{"formula": "ordered Sn0.6Ge0.4S0.4Se1.6", "sg": "Cm, #8", "case": "two-dimensional crystal, 2 layers thick", "xc": "r2SCAN+rVV10", "remark": "doubtful", "electron affinity [eV]": 5.65}
{"formula": "SnPt2S2Se4", "sg": "C2/m", "case": "sheet, 2 layers", "xc": "optB88-vdW", "electron affinity [eV]": 4.77}